compound	symmetry	case	method	net spin on the atom (in its Voronoi cell) [electrons]
4H-carborundum	-	v_C–Ge_Si, 4H polytype, charge +1, spin 1/2, on the hexagonal site of Si and the quasi-cubic site of C, about Cs symmetry, nucleus: C with 4 Si at 1.86 to 1.89 Å, 1.86 Å from the atom with the most spin, mean of 2 alike	r²SCAN on HSE06 geometries	0.026
Si (elemental silicon)	-	O_i–N_Si, charge 0, spin 1/2, about C1 symmetry, nucleus: Si with 4 Si at 2.35 to 2.36 Å, 5.81 Å from the atom with the most spin	PBEsol on HSE06 geometries	0.018
alpha-quartz silicon(IV) oxide	-	B_Si–B_Si, charge -1, spin 1/2, about C1 symmetry, nucleus: Si with 4 O at 1.59 to 1.63 Å, 3.42 Å from the atom with the most spin	r²SCAN on HSE06 geometries	0.000
monoclinic HfO2	P21/c	Al on Hf's site next to a vacancy of O, charge 0, spin 1/2, on the O site with 3 Hf at a mean 2.08 Å, about C1 symmetry, nucleus: Hf with 6 O at 2.03 to 2.25 Å, 3.41 Å from the atom with the most spin	r²SCAN on HSE06 geometries	0.234
zinc-blende Si0.5Ge0.5	-	Fe_i defect, an ordered alloy, charge +1, spin 3/2, about C3v symmetry, nucleus: Si with 4 Ge at 2.40 Å, 4.62 Å from the atom with the most spin, mean of 3 alike	DD-PBE0 on HSE06 geometries	0.005
beta-trisilicon tetranitride	-	O_i–v_Si, charge +3, spin 1/2, about C1 symmetry, nucleus: Si with 4 N at 1.71 to 1.89 Å, 2.91 Å from the atom with the most spin	PBEsol on HSE06 geometries	0.013